DFT results

Task: estimate the HSE06+D3(BJ) result for an interstitial H defect in the near-interface region of an amorphous HfO₂/monolayer WS₂ stack (4.3 Å into the amorphous HfO2 from interface 1, bonded to 1 Hf + 1 O at charge +1, bonded to 2 Hf at charge -1, Fermi level at the VBM of monolayer WS2, against H2 molecules) (remark: one site in one model; not checked against measurements).
Answer: defect formation energy E_f for q = +1 -1.81 eV and defect formation energy E_f for q = 0 2.56 eV

Q: What does r2SCAN+rVV10//rev-vdW-DF2 give for SiH₃SiHSiH₃ on Si-terminated tetragonal MoSi₂(112) with 5.6 preadsorbed I atoms per nm² (1.24 nm² surface supercell) (remark: the same calculation in rev-vdW-DF2 missed its lab check on clean surfaces; the surface itself rearranges; the layer rearranges into a higher form than its reference, and a lower one may exist; the search may have missed a lower arrangement of the layer)?
A: The formation energy (reference species: SiH₄(g), H₂(g)) is -0.11 eV and the shift in adsorption energy vs. the clean surface (positive if weaker) is 0.98 eV.

Task: estimate the HISS result for interstitial O near the interface of amorphous HfO2 on amorphous InGa3Zn2O8 (0.3 Å into the amorphous InGa3Zn2O8 from interface 1, bonded to 1 O + 2 Zn at charge +1, bonded to 2 Hf + 2 Zn at charge -2, Fermi level at the VBM of amorphous InGa3Zn2O8, against O2 molecules) (remark: one site in one model; not checked against measurements).
Answer: defect formation energy E_f for q = 0 0.81 eV

Q: What does HSE06 give for O interstitial in an amorphous In-Ga mixed oxide (In:Ga = 2:1 by moles of metal) (relative to (1/2)O₂ with EF at the CB minimum, site whose relaxed q = 0 state is a peroxy group, bonds in Å: first O to Ga 1.92 and In 2.18, second O to In 2.15 and 2.26) (remark: a learned potential made the glass; not checked against measurements, and a related check on crystals missed; a single hole may be bound too weakly; one site in one model)?
A: The E^f (q = -1) is 0.57 eV.

Q: What does r2SCAN+rVV10//rev-vdW-DF2 give for adsorbed CH₃N(CH₃)CH₂CH₂NCH on Al-terminated Ni₂Al₃(10-11) (remark: the same calculation in rev-vdW-DF2 missed its lab check)?
A: The ΔE_form with CH₄, NH₃ and H₂ gases as the energy reference is 3.79 eV.

Q: What does HSE06 give for H interstitial near the Si₂N₂O–Si(001) interface (1.3 Å into the Si from interface 2, bonded to 2 Si when charged +1 and to 1 Si when charged -1, Fermi level set to the Si valence-band maximum, relative to H₂ molecules) (remark: one site in one model; not checked against measurements)?
A: The defect formation energy E_f for q = +1 is 0.19 eV, the defect formation energy E_f for q = 0 is 1.05 eV and the defect formation energy E_f for q = -1 is 1.62 eV.

Task: estimate the rev-vdW-DF2 result for Ir(C2H4)2Cp adsorbed on Ir(111) precovered with 7.4 O per nm² (1.61 nm² surface supercell) (remark: this method missed its lab check on clean surfaces).
Answer: formation energy (against Ir(C2H4)2Cp(g)) -1.43 eV and shift in adsorption energy vs. the clean surface (positive if weaker) -0.37 eV

Task: estimate the HSE06 result for O-site vacancy in 5:1 In:La amorphous oxide (cation atomic ratio) (averaged over 7 sites whose O site has 3 In and 1 La neighbours, Fermi energy at the CBM, μ taken from ½O₂) (remark: a learned potential made the glass; not checked against measurements).
Answer: E^f (q = +2) 3.04 eV

Task: estimate the HSE06 result for interstitial Cl near the interface of amorphous Al2O3 on amorphous InGaZnO4 (0.9 Å into the amorphous InGaZnO4 from interface 1, bonded to 1 Ga + 1 Zn at charge +1, bonded to 1 Ga + 1 Zn at charge -1, Fermi level at the VBM of amorphous InGaZnO4, against Cl2 molecules) (remark: one site in one model; includes a wider rearrangement of the stack; the defect moves or rebonds away from this site; not converged with the cell's size; not checked against measurements).
Answer: defect formation energy E_f for q = -1 1.56 eV

Task: estimate the rev-vdW-DF2 result for Hf(CH3)(NH3)Cp2 adsorbed on Hf/N-terminated HfN(100) (remark: this method missed its lab check).
Answer: E_form using solid Hf and CH₄, NH₃ and H₂ gases as references 9.33 eV

Task: estimate the rev-vdW-DF2 result for single H atom on the (110) facet of NiAl terminated by both Al and Ni, precovered with 10.7 H per square nanometre (0.94 nm² surface supercell) (remark: this method missed its lab check on clean surfaces).
Answer: formation energy relative to H₂(g) 0.04 eV and shift in adsorption energy vs. the clean surface (positive if weaker) 0.34 eV

Q: What does HSE06 give for a silicon vacancy near the interface of SiO₂ with the two polar faces of 4H-SiC in model 4 (1.3 Å into the 4H-SiC from interface 2, the C face, (000-1), of 4H-SiC against SiO2, at a site bonded to 4 C, Fermi level at the VBM of 4H-SiC, against Si) (remark: one site in one model; not checked against measurements)?
A: The defect formation energy E_f for q = -3 is 14.17 eV and the defect formation energy E_f for q = -4 is 18.64 eV.

Q: What does rev-vdW-DF2 give for SiBrN(CH₃)₂ on (131)-oriented C54 TiSi₂ with a mixed Si/Ti terminating layer (crystal axes chosen so that a < b < c) (remark: this method missed its lab check; a pose with a barely broken bond is lower; some starts fell apart, so it may be short-lived)?
A: The formation energy w.r.t. CH₄(g), NH₃(g), SiH₄(g), HBr(g) and H₂(g) is -1.11 eV.

Task: estimate the HSE06 (relaxed in HSE06) result for a-In-Ga-Zn-O (In:Ga:Zn = 1:1:2) containing an O_i defect (relative to (1/2)O₂ with EF at the CB minimum, site whose relaxed q = 0 state is a peroxy group, bonds in Å: first O to Ga 1.93 and Zn 2.04, second O to Ga 1.89 and Zn 1.97) (remark: a learned potential made the glass; not checked against measurements, and a related check on crystals missed; one site in one model).
Answer: E^f (q = -1) -0.17 eV and E^f (q = -2) -1.76 eV

Q: What does HISS give for interstitial O near the interface of amorphous Al2O3 on amorphous InGaZn4O7 (4.3 Å into the amorphous InGaZn4O7 from interface 1, bonded to 1 Ga + 1 In + 2 Zn at charge 0, bonded to 2 Al + 1 In + 1 Zn at charge -2, Fermi level at the VBM of amorphous InGaZn4O7, against O2 molecules) (remark: one site in one model; the defect moves or rebonds away from this site; not checked against measurements)?
A: The defect formation energy E_f for q = 0 is 0.95 eV.

Q: What does optB88-vdW//rev-vdW-DF2 give for SiH3 adsorbed on Si-terminated TaSi2(10-12) precovered with 6.5 I per nm² (1.53 nm² cell) (remark: the same calculation in rev-vdW-DF2 missed its lab check on clean surfaces; the surface itself rearranges; the layer rearranges into a higher form than its reference, and a lower one may exist; an adsorbed state may be short-lived; the search may have missed a lower arrangement of the layer)?
A: The formation energy (reference species: SiH₄(g), H₂(g)) is 0.73 eV and the shift in adsorption energy vs. the clean surface (positive if weaker) is 1.55 eV.